Calculated properties

Sc2Ge2Te5 in P3m1 by PET-OMAD-S (machine-learned potential) (remark: doubtful: it includes the strain energy of another functional's geometry) -> energy relative to the P-3m1 ordering with 29% unlike pairs 5.038 meV/atom
Ge2As2Te5 in P3m1, P3m1 order with 29% unlike pairs by r2SCAN (remark: doubtful: it includes the strain energy of another functional's geometry) -> energy relative to the P-3m1 ordering with 29% unlike pairs -8.185 meV/atom
Pb2Sc2Se5 in P3m1, P3m1 order with 29% unlike pairs by PBE (remark: doubtful: it includes the strain energy of another functional's geometry) -> energy relative to the P-3m1 ordering with 29% unlike pairs 70.72 meV/atom
Ge2Au2Te5 in P-3m1, ordered P-3m1 structure with 0% unlike-atom pairs by r2SCAN (remark: doubtful: it includes the strain energy of another functional's geometry) -> energy relative to the P-3m1 ordering with 29% unlike pairs -2.395 meV/atom